Computed values

We ran PBEsol on MgSiN2 in R-3m and found that its energy relative to the Pna21 structure is 214.4 meV/atom.